Relaxed structures from a DFT study of Ga on As's site near the interface of Al2O3 on cation-terminated In0.5Ga0.5As(001)

They can include metastable forms and reference structures, such as a clean host or a free molecule. Learned potentials proposed many of the starting structures, and made any amorphous part.

A periodic cell (Al58As47Ga29H2In28O98, charge +1, net moment 1 μB), relaxed in r2SCAN:
262
Lattice="11.849 0 0 0 11.7451 0 0.4268 0.5867 31.418" pbc="T T T"
In 6.549 5.634 0.019
In 0.482 0.114 0.061
Ga 9.115 3.138 0.103
O 7.904 10.604 0.134
Ga 2.68 3.318 0.239
In 11.454 6.61 0.277
In 6.158 0.069 0.457
Ga 2.933 9.176 0.861
Ga 9.001 9.284 0.854
As 4.407 4.751 1.513
As 7.672 1.819 1.661
As 10.28 4.718 1.663
As 7.559 7.476 1.746
As 1.705 1.675 1.827
As 1.573 7.475 1.833
As 10.575 10.79 1.889
As 4.448 10.639 2.006
In 0.078 3.231 3.118
In 5.95 3.281 3.072
Ga 9.049 0.379 3.223
Ga 3.136 6.094 3.185
Ga 8.911 6.084 3.241
In 6.027 8.974 3.28
In 0.114 9.127 3.314
Ga 3.036 0.361 3.393
As 1.722 4.652 4.629
As 7.665 10.552 4.621
As 4.492 1.813 4.715
As 10.338 1.852 4.713
As 7.549 4.639 4.693
As 4.364 7.606 4.733
As 10.327 7.585 4.67
As 1.717 10.56 4.793
In 6.07 0.262 6.123
Ga 3.071 3.237 6.145
In 0.133 6.147 6.106
Ga 8.991 9.088 6.119
In 11.919 0.325 6.156
Ga 8.953 3.242 6.179
In 6.007 6.15 6.163
Ga 3.06 9.098 6.226
As 7.622 1.741 7.645
As 1.701 1.779 7.615
As 4.412 4.69 7.639
As 10.364 4.703 7.604
As 1.681 7.62 7.649
As 7.619 7.644 7.607
As 4.45 10.582 7.635
As 10.335 10.559 7.607
Ga 9.008 6.178 9.045
Ga 3.063 0.312 9.066
Ga 8.991 0.268 9.088
In 6.019 3.224 9.094
In 11.946 3.232 9.088
Ga 3.055 6.153 9.086
In 6.026 9.097 9.094
In 11.92 9.104 9.091
As 7.651 4.719 10.521
As 1.667 10.613 10.53
As 10.365 1.738 10.562
As 4.415 1.766 10.568
As 1.678 4.719 10.568
As 4.435 7.6 10.551
As 10.357 7.599 10.574
As 7.628 10.553 10.572
Ga 3.019 9.091 11.908
In 6.058 0.326 12.01
Ga 9.006 3.244 11.972
Ga 3.055 3.263 11.998
In 6.08 6.171 12.027
Ga 8.977 9.052 12.009
In 11.953 0.31 12.084
In 11.956 6.16 12.088
As 4.399 10.528 13.333
As 7.647 1.837 13.468
As 1.67 1.886 13.54
As 10.369 4.638 13.542
As 4.45 4.705 13.459
As 1.702 7.706 13.494
As 10.312 10.515 13.483
As 7.659 7.613 13.574
Ga 3.078 12.018 14.736
Ga 8.967 0.299 14.87
Ga 3.105 6.236 14.898
In 5.978 9.163 14.874
In 5.998 3.236 14.969
Ga 8.966 6.016 15.017
In 11.871 9.062 15.001
In 11.823 3.191 15.219
Ga 2.033 4.54 16.221
As 1.633 10.711 16.24
As 4.581 1.442 16.281
As 7.428 10.793 16.291
As 4.538 7.606 16.384
As 10.315 1.51 16.539
As 7.639 4.549 16.551
As 10.349 7.493 16.566
Ga 2.881 9.003 17.412
Ga 8.737 9.162 17.511
Ga 3.148 2.79 17.685
In 6.419 6.462 17.82
In 0.42 0.477 18.047
Ga 8.87 2.813 18.021
O 1.497 7.945 18.183
In 6.101 0.395 18.336
O 7.413 8.171 18.419
In 11.927 6.399 18.467
O 1.642 2.101 18.602
O 7.853 1.499 18.952
O 4.407 3.284 18.965
H 9.654 3.716 19.013
O 2.836 9.989 19.085
O 8.763 10.197 19.126
O 3.445 5.999 19.483
O 4.326 0.693 19.591
Al 1.374 9.004 19.592
O 0.713 4.699 19.667
O 5.754 10.264 19.682
Al 4.636 4.809 19.791
O 6.125 5.81 19.806
Al 7.249 9.309 19.791
O 11.512 9.325 19.842
Al 1.162 3.01 20.032
O 11.689 11.764 19.983
Al 10.209 10.669 20.147
Al 4.054 10.777 20.148
O 11.688 6.944 20.524
Al 4.395 2.23 20.602
Al 8.033 1.477 20.775
O 11.494 2.547 20.801
O 6.29 2.184 20.921
O 2.245 8.276 20.943
Al 3.129 6.79 20.96
O 9.605 0.514 21.123
O 2.608 2.967 21.058
Al 0.468 5.498 21.247
O 7.212 8.215 21.214
O 4.783 4.011 21.388
Al 6.224 6.709 21.374
Al 11 8.376 21.385
O 9.591 9.561 21.417
O 8.58 3.106 21.508
Al 11.456 0.883 21.66
O 3.208 10.59 21.784
Al 10.309 3.293 21.947
Al 6.723 3.687 21.931
O 2.132 5.646 21.944
O 7.372 11.913 21.928
O 4.566 6.926 21.973
O 4.317 1.166 22.174
O 10.974 4.913 22.242
O 1.289 0.93 22.388
Al 3.088 4.084 22.433
O 6.943 5.439 22.379
O 9.91 7.417 22.506
Al 8.501 8.564 22.523
O 0.362 9.059 22.535
Al 2.178 9.223 22.462
Al 6.005 1.072 22.626
Al 9.008 11.494 22.822
Al 2.888 12.063 22.844
O 10.891 11.44 23.029
O 11.043 2.294 23.22
O 6.532 2.686 23.373
Al 10.296 6.042 23.512
O 1.63 3.752 23.603
O 2.904 8.092 23.633
O 4.179 4.751 23.695
O 8.577 9.971 23.688
Al 1.093 2.057 23.8
Al 3.837 6.559 23.816
Al 11.843 10.239 23.832
O 8.859 1.178 23.948
O 7.623 7.693 23.85
Al 7.276 5.997 24.068
O 1.841 10.346 24.053
O 8.965 5.181 24.246
O 2.828 1.282 24.364
O 11.785 6.362 24.439
O 6.196 12.192 24.383
Al 7.35 1.771 24.618
Al 1.21 5.107 24.738
O 5.322 6.809 24.725
Al 10.34 1.673 24.9
Al 8.202 8.939 25.116
Al 2.439 8.986 25.097
O 12.12 1.445 25.228
Al 5.061 4.624 25.243
O 11.053 9.558 25.241
O 6.819 4.771 25.257
O 2.66 5.942 25.251
O 6.383 9.539 25.399
O 9.506 7.561 25.557
Al 8.561 4.136 25.713
Al 11.435 7.772 25.712
O 10.269 3.355 25.767
Al 3.718 1.448 25.895
Al 5.43 8.152 25.9
Al 6.1 11.214 25.864
O 4.653 3.008 25.967
O 7.858 2.515 26.078
O 1.278 8.318 26.208
O 3.762 8.751 26.213
O 9.773 0.492 26.266
O 1.065 4.295 26.312
O 4.593 11.787 26.546
O 8.619 9.695 26.708
Al 10.311 10.504 26.71
Al 0.762 1.047 26.845
O 4.561 5.348 26.9
Al 2.65 5.099 27.028
O 2.417 1.484 27.13
Al 11.441 3.665 27.091
Al 9.408 6.643 27.061
O 11.173 6.561 27.053
O 6.606 7.458 27.079
O 12.121 11.171 27.065
O 6.97 12.047 27.206
O 8.759 5.03 27.259
Al 8.486 1.265 27.371
Al 2.629 8.092 27.599
Al 4.888 3.653 27.741
O 11.567 2.067 27.866
O 1.946 6.45 27.982
Al 7.655 8.825 28.046
Al 5.63 6.321 28.128
O 3.135 3.804 28.213
O 10.846 9.445 28.215
O 4.195 7.552 28.402
O 6.078 9.7 28.438
Al 5.44 12.094 28.363
O 4.941 2.081 28.471
O 8.838 2.652 28.545
O 6.3 4.603 28.474
Al 12.137 6.202 28.456
O 8.891 7.455 28.472
Al 12.234 10.413 28.625
Al 8.045 4.207 28.726
O 11.773 4.491 28.688
O 1.983 9.52 28.687
Al 3.107 1.947 28.765
O 9.261 12.033 28.812
Al 10.57 1.414 29.228
O 3.735 11.896 29.152
Al 5.214 8.557 29.433
Al 10.016 8.468 29.468
O 8.456 9.489 29.532
O 6.211 7.108 29.743
O 11.457 7.179 29.685
O 11.768 11.773 29.72
Al 3.043 10.467 29.766
Al 8.1 11.15 29.793
O 6.543 12.017 29.834
O 1.742 2.131 29.92
Al 0.657 3.535 30.025
O 8.349 4.745 30.437
O 10.911 2.677 30.573
O 4.197 9.373 30.587
H 4.15 3.261 30.689
O 1.507 4.656 31.067
O 10.484 8.815 31.186
O 2.153 10.775 31.249

A periodic cell (Al58As47Ga29H2In28O98, charge +1, net moment 1 μB), relaxed in r2SCAN:
262
Lattice="11.849 0 0 0 11.7451 0 0.4268 0.5867 31.418" pbc="T T T"
In 6.55 5.638 0.024
In 0.493 0.107 0.072
Ga 9.117 3.138 0.106
O 7.896 10.595 0.146
Ga 2.691 3.327 0.252
In 11.449 6.613 0.284
In 6.152 0.069 0.459
Ga 2.936 9.173 0.862
Ga 9.001 9.283 0.866
As 4.393 4.776 1.515
As 7.656 1.832 1.655
As 10.264 4.73 1.665
As 7.541 7.49 1.747
As 1.692 1.692 1.829
As 1.557 7.49 1.837
As 10.563 10.807 1.888
As 4.43 10.657 2.005
In 0.063 3.25 3.119
In 5.932 3.299 3.068
Ga 9.03 0.4 3.219
Ga 3.112 6.113 3.191
Ga 8.889 6.103 3.243
In 6.009 8.994 3.279
In 0.097 9.146 3.317
Ga 3.015 0.38 3.395
As 1.687 4.681 4.638
As 7.635 10.588 4.616
As 4.461 1.846 4.711
As 10.308 1.89 4.705
As 7.515 4.671 4.687
As 4.329 7.637 4.724
As 10.292 7.619 4.665
As 1.685 10.592 4.792
In 6.035 0.298 6.119
In 11.886 0.366 6.147
In 0.087 6.183 6.108
Ga 8.956 9.129 6.116
Ga 3.04 3.268 6.151
Ga 8.92 3.282 6.171
In 5.966 6.183 6.154
Ga 3.025 9.129 6.219
As 1.659 1.819 7.614
As 7.582 1.794 7.627
As 4.369 4.736 7.638
As 10.3 4.761 7.608
As 1.63 7.667 7.637
As 7.558 7.696 7.59
As 4.406 10.618 7.62
As 10.29 10.618 7.594
Ga 8.924 6.242 9.046
Ga 3.023 0.344 9.058
Ga 8.945 0.333 9.077
In 5.99 3.278 9.085
In 11.905 3.295 9.071
Ga 2.992 6.197 9.078
In 5.977 9.149 9.092
In 11.881 9.174 9.072
As 4.395 1.792 10.53
As 10.3 1.825 10.534
As 7.569 4.795 10.547
As 4.359 7.665 10.531
As 10.259 7.714 10.527
As 1.609 10.672 10.536
As 1.621 4.776 10.56
As 7.566 10.631 10.555
Ga 3.023 3.268 11.938
Ga 2.958 9.142 11.921
In 6.021 0.384 12.037
Ga 8.957 3.323 11.978
In 5.946 6.233 12.046
In 11.833 6.261 11.998
Ga 8.902 9.159 12.012
In 11.882 0.405 12.054
As 4.331 10.596 13.345
As 1.628 1.947 13.473
As 7.593 1.936 13.477
As 4.325 4.719 13.457
As 10.331 4.734 13.516
As 1.586 7.74 13.455
As 7.563 7.687 13.534
As 10.231 10.664 13.469
Ga 3.02 0.389 14.723
Ga 2.58 5.89 14.806
Ga 9.021 0.529 14.926
Ga 8.88 6.095 14.949
In 5.841 9.146 14.884
In 11.828 9.207 14.915
In 5.936 3.333 14.979
In 0.497 3.827 15.031
As 1.595 10.807 16.211
As 7.341 10.931 16.22
As 4.491 1.569 16.289
As 4.288 7.449 16.272
As 10.512 1.94 16.421
As 10.168 7.729 16.392
As 7.611 4.634 16.538
Ga 2.906 9.124 17.332
Ga 8.595 9.288 17.416
In 6.303 6.542 17.725
Ga 3.139 2.843 17.783
In 0.316 0.573 17.984
Ga 8.921 2.908 18.027
O 1.525 8.117 18.124
In 6.115 0.47 18.286
Ga 1.976 5.066 18.328
In 11.718 6.827 18.282
O 7.316 8.235 18.335
O 1.719 1.97 18.715
O 7.918 1.533 18.926
O 4.503 3.257 19.023
H 9.559 3.85 19.089
O 2.901 10.06 19.061
O 8.758 10.175 19.105
O 3.369 5.861 19.51
O 4.402 0.703 19.599
Al 1.44 9.115 19.562
O 5.777 10.257 19.72
Al 4.73 4.769 19.842
O 6.083 5.89 19.76
O 11.527 9.203 19.78
Al 7.244 9.295 19.772
O 0.945 4.434 19.855
O 11.736 11.638 19.948
Al 10.224 10.574 20.104
Al 1.263 2.743 20.228
Al 4.114 10.792 20.151
O 11.708 6.823 20.468
Al 4.494 2.191 20.646
Al 8.085 1.435 20.751
O 11.502 2.407 20.841
O 6.359 2.16 20.938
O 2.273 8.271 20.891
Al 3.123 6.775 20.997
O 9.641 0.43 21.098
O 2.742 2.833 21.179
Al 0.509 5.414 21.235
O 7.26 8.186 21.187
Al 11.045 8.276 21.347
O 4.858 3.999 21.429
Al 6.264 6.7 21.361
O 9.647 9.47 21.377
O 8.636 3.043 21.539
Al 11.472 0.744 21.626
O 3.213 10.571 21.767
O 4.592 6.885 21.932
O 7.428 11.879 21.93
Al 10.356 3.214 21.982
Al 6.808 3.641 21.961
O 2.171 5.621 21.98
O 4.406 1.074 22.192
O 11.021 4.839 22.239
O 1.306 0.889 22.368
O 6.996 5.414 22.351
Al 2.202 9.201 22.443
Al 3.138 4.041 22.483
O 9.95 7.345 22.488
Al 8.552 8.514 22.497
O 0.388 9.004 22.499
Al 6.077 1.016 22.656
Al 9.039 11.462 22.824
Al 2.926 12.045 22.83
O 10.921 11.381 23.014
O 11.08 2.277 23.289
O 6.584 2.644 23.398
Al 10.333 5.973 23.493
O 1.658 3.712 23.613
O 2.927 8.057 23.604
O 4.216 4.724 23.723
O 8.623 9.923 23.661
Al 1.094 2.014 23.805
Al 3.846 6.523 23.841
O 7.656 7.659 23.824
Al 11.858 10.17 23.817
O 8.908 1.133 23.965
O 1.846 10.294 24.038
Al 7.317 5.965 24.051
O 8.996 5.134 24.237
O 2.85 1.253 24.352
O 11.8 6.318 24.441
O 6.261 12.146 24.401
Al 7.403 1.729 24.642
Al 1.226 5.07 24.743
O 5.343 6.799 24.712
Al 10.372 1.653 24.937
Al 2.451 8.941 25.079
Al 8.226 8.907 25.098
O 2.669 5.924 25.247
O 11.067 9.519 25.237
O 12.151 1.399 25.25
Al 5.101 4.588 25.261
O 6.851 4.756 25.253
O 6.409 9.509 25.387
O 9.514 7.53 25.559
Al 8.591 4.115 25.724
Al 11.444 7.732 25.71
O 10.296 3.337 25.795
Al 3.737 1.421 25.894
Al 5.447 8.131 25.893
Al 6.133 11.179 25.884
O 4.68 2.978 25.976
O 7.891 2.496 26.092
O 1.29 8.283 26.196
O 3.774 8.722 26.197
O 1.091 4.269 26.321
O 9.794 12.217 26.295
O 4.618 11.764 26.541
O 8.633 9.676 26.692
Al 10.33 10.477 26.71
Al 0.785 1.014 26.868
O 4.577 5.327 26.896
Al 2.666 5.079 27.036
O 2.44 1.463 27.132
Al 11.47 3.643 27.111
O 11.183 6.539 27.061
Al 9.417 6.627 27.071
O 6.616 7.44 27.078
O 12.14 11.138 27.072
O 6.992 12.028 27.221
O 8.766 5.017 27.265
Al 8.505 1.25 27.398
Al 2.638 8.073 27.594
Al 4.903 3.631 27.753
O 11.589 2.043 27.882
O 1.956 6.431 27.983
Al 7.66 8.816 28.036
Al 5.641 6.308 28.129
O 3.153 3.786 28.219
O 10.848 9.431 28.221
O 4.203 7.535 28.396
O 6.073 9.688 28.415
Al 5.45 12.07 28.368
O 4.956 2.06 28.482
O 6.307 4.59 28.479
Al 12.148 6.19 28.468
O 8.895 7.446 28.474
O 8.844 2.646 28.559
Al 0.392 10.389 28.638
Al 8.053 4.2 28.735
O 11.791 4.477 28.698
O 1.991 9.494 28.687
Al 3.122 1.929 28.772
O 9.271 12.03 28.842
O 3.741 11.875 29.147
Al 10.594 1.396 29.249
Al 5.218 8.548 29.425
Al 10.012 8.46 29.474
O 8.45 9.483 29.525
O 6.22 7.102 29.738
O 11.461 7.174 29.689
O 11.784 11.754 29.727
Al 3.048 10.449 29.764
Al 8.105 11.142 29.808
O 6.543 11.994 29.841
O 1.754 2.119 29.923
Al 0.671 3.524 30.04
O 8.354 4.75 30.44
O 10.923 2.669 30.584
O 4.205 9.36 30.586
H 4.157 3.255 30.706
O 1.518 4.656 31.068
O 10.477 8.814 31.189
O 2.155 10.764 31.243

A periodic cell (Al58As47Ga29H2In28O98, charge +1, net moment 1 μB), relaxed in r2SCAN:
262
Lattice="11.849 0 0 0 11.7451 0 0.4268 0.5867 31.418" pbc="T T T"
In 6.546 5.622 0.019
In 0.481 0.111 0.056
Ga 9.113 3.131 0.104
O 7.891 10.591 0.137
Ga 2.674 3.314 0.242
In 11.451 6.594 0.277
In 6.147 0.059 0.455
Ga 2.925 9.167 0.858
Ga 8.991 9.272 0.851
As 4.392 4.749 1.516
As 7.658 1.812 1.658
As 10.265 4.713 1.666
As 7.543 7.468 1.744
As 1.689 1.67 1.826
As 1.56 7.471 1.833
As 10.561 10.785 1.884
As 4.433 10.635 2.006
In 0.054 3.218 3.114
In 5.929 3.27 3.067
Ga 9.028 0.368 3.217
Ga 3.114 6.088 3.187
Ga 8.889 6.077 3.24
In 6.006 8.963 3.273
In 0.09 9.118 3.31
Ga 3.013 0.351 3.389
As 1.687 4.642 4.626
As 7.639 10.545 4.617
As 4.464 1.806 4.713
As 10.31 1.847 4.713
As 7.521 4.633 4.688
As 4.338 7.602 4.73
As 10.298 7.58 4.67
As 1.69 10.553 4.789
In 6.036 0.248 6.116
In 11.887 0.314 6.148
Ga 3.033 3.225 6.139
In 0.091 6.13 6.103
Ga 8.958 9.082 6.116
Ga 8.916 3.234 6.174
In 5.977 6.142 6.156
Ga 3.029 9.089 6.219
As 7.581 1.735 7.636
As 1.665 1.766 7.615
As 4.369 4.685 7.624
As 10.309 4.699 7.61
As 1.642 7.609 7.632
As 7.578 7.639 7.605
As 4.417 10.569 7.634
As 10.298 10.557 7.601
Ga 3.027 0.295 9.065
Ga 8.95 0.268 9.08
In 5.959 3.207 9.073
In 11.892 3.213 9.076
Ga 3.013 6.147 9.068
Ga 8.948 6.175 9.055
In 5.99 9.09 9.099
In 11.875 9.083 9.069
As 1.629 4.718 10.539
As 7.565 4.704 10.516
As 1.617 10.584 10.513
As 10.311 1.732 10.556
As 4.372 1.754 10.567
As 4.385 7.585 10.553
As 10.307 7.603 10.567
As 7.588 10.555 10.565
Ga 2.987 9.097 11.901
In 6.019 0.318 12.016
Ga 2.946 3.221 11.964
Ga 8.933 3.24 11.957
In 6.014 6.16 12.046
Ga 8.929 9.057 12.007
In 11.905 0.286 12.059
In 11.887 6.127 12.057
As 4.351 10.527 13.343
As 7.6 1.834 13.469
As 1.592 1.86 13.498
As 4.368 4.622 13.498
As 10.276 4.647 13.494
As 1.599 7.707 13.501
As 10.278 10.506 13.473
As 7.599 7.615 13.561
Ga 3.042 0.318 14.723
Ga 3.311 6.449 14.651
Ga 8.946 0.297 14.867
In 5.951 9.175 14.885
In 5.983 3.201 15.038
Ga 8.968 6.083 15.016
In 11.806 3.281 15.117
In 11.787 9.081 15.076
As 1.606 10.756 16.213
As 4.539 1.43 16.314
As 7.409 10.797 16.298
As 4.496 7.573 16.439
As 10.322 1.554 16.476
As 7.663 4.558 16.529
As 10.32 7.503 16.618
Ga 1.607 4.482 16.74
Ga 2.871 9.091 17.399
Ga 8.725 9.168 17.492
Ga 3.242 2.927 17.677
In 6.471 6.438 17.836
In 0.417 0.551 18.016
Ga 8.894 2.802 18.011
O 1.512 8.045 18.157
In 6.106 0.406 18.333
In 0.312 6.324 18.376
O 7.367 8.2 18.397
O 1.645 2.196 18.539
O 7.87 1.498 18.947
O 4.501 3.302 18.985
H 9.67 3.708 19.002
O 2.855 10.039 19.085
O 8.775 10.19 19.118
O 3.476 6.015 19.507
O 4.351 0.714 19.604
Al 1.395 9.035 19.6
O 0.774 4.658 19.748
O 5.767 10.28 19.692
Al 4.671 4.828 19.82
O 6.159 5.825 19.821
Al 7.257 9.321 19.789
O 11.54 9.356 19.858
O 11.704 11.788 19.943
Al 1.204 2.989 20.064
Al 10.229 10.668 20.133
Al 4.075 10.8 20.16
O 11.758 6.955 20.47
Al 4.44 2.241 20.614
Al 8.062 1.479 20.772
O 11.521 2.527 20.811
O 6.327 2.192 20.934
O 2.291 8.303 20.938
Al 3.158 6.808 20.982
O 9.63 0.507 21.115
O 2.662 2.945 21.069
O 7.239 8.224 21.209
Al 0.499 5.522 21.253
O 4.816 4.021 21.409
Al 6.256 6.722 21.39
Al 11.033 8.363 21.355
O 9.616 9.559 21.409
O 8.616 3.106 21.511
Al 11.479 0.871 21.645
O 3.229 10.604 21.793
Al 10.347 3.296 21.948
Al 6.764 3.691 21.943
O 7.402 11.914 21.929
O 2.169 5.664 21.972
O 4.6 6.933 21.988
O 4.356 1.169 22.185
O 11.004 4.92 22.243
O 1.31 0.932 22.383
Al 3.117 4.087 22.441
O 6.975 5.443 22.387
O 9.938 7.409 22.485
Al 8.536 8.566 22.513
O 0.384 9.045 22.531
Al 2.201 9.232 22.467
Al 6.04 1.074 22.631
Al 9.036 11.491 22.816
Al 2.915 12.081 22.84
O 10.919 11.436 23.017
O 11.066 2.304 23.234
O 6.569 2.688 23.383
Al 10.316 6.042 23.505
O 1.653 3.751 23.602
O 2.929 8.097 23.635
O 4.202 4.751 23.709
O 8.607 9.97 23.685
Al 1.103 2.058 23.799
Al 3.858 6.56 23.822
O 7.649 7.696 23.841
Al 11.858 10.227 23.824
O 8.888 1.17 23.952
Al 7.296 6.003 24.076
O 1.85 10.34 24.057
O 8.987 5.187 24.253
O 2.844 1.284 24.366
O 11.801 6.364 24.44
O 6.224 12.191 24.388
Al 7.382 1.765 24.623
Al 1.229 5.11 24.733
O 5.346 6.814 24.728
Al 10.362 1.675 24.904
Al 8.221 8.941 25.11
Al 2.453 8.984 25.098
O 12.139 1.443 25.233
Al 5.085 4.616 25.249
O 11.068 9.556 25.24
O 6.841 4.774 25.264
O 2.675 5.947 25.254
O 6.401 9.539 25.399
O 9.519 7.563 25.559
Al 8.581 4.137 25.714
Al 11.45 7.771 25.71
O 10.286 3.355 25.772
Al 3.732 1.448 25.896
Al 5.445 8.155 25.902
Al 6.118 11.214 25.867
O 4.673 3.004 25.974
O 7.879 2.515 26.084
O 1.292 8.317 26.211
O 3.776 8.753 26.216
O 9.79 0.493 26.275
O 1.082 4.298 26.309
O 4.608 11.788 26.548
O 8.633 9.697 26.706
Al 10.327 10.502 26.707
Al 0.776 1.044 26.849
O 4.576 5.346 26.901
Al 2.664 5.101 27.026
O 2.432 1.484 27.132
Al 11.46 3.665 27.09
Al 9.422 6.643 27.061
O 11.186 6.562 27.053
O 6.618 7.46 27.084
O 12.135 11.169 27.067
O 6.982 12.047 27.212
O 8.775 5.029 27.262
Al 8.5 1.262 27.374
Al 2.64 8.092 27.598
Al 4.9 3.653 27.746
O 11.583 2.068 27.871
O 1.959 6.449 27.985
Al 7.667 8.825 28.042
Al 5.642 6.32 28.127
O 3.146 3.806 28.215
O 10.856 9.444 28.219
O 4.206 7.55 28.403
O 6.09 9.698 28.443
Al 5.447 12.096 28.362
O 4.951 2.083 28.48
O 6.313 4.601 28.475
Al 12.15 6.202 28.454
O 8.902 7.453 28.472
O 8.86 2.651 28.551
Al 0.394 10.412 28.627
Al 8.059 4.206 28.725
O 11.784 4.492 28.687
O 1.993 9.518 28.688
Al 3.116 1.95 28.767
O 9.264 12.033 28.82
Al 10.57 1.421 29.225
O 3.742 11.896 29.154
Al 5.223 8.555 29.434
Al 10.024 8.466 29.468
O 8.466 9.488 29.532
O 6.217 7.103 29.746
O 11.468 7.179 29.685
O 11.771 11.775 29.719
Al 3.052 10.466 29.765
Al 8.101 11.147 29.793
O 6.545 12.016 29.835
O 1.751 2.134 29.924
Al 0.66 3.534 30.024
O 8.351 4.741 30.44
O 10.915 2.677 30.577
O 4.203 9.369 30.589
H 4.15 3.255 30.7
O 1.503 4.657 31.073
O 10.478 8.8 31.193
O 2.152 10.77 31.245
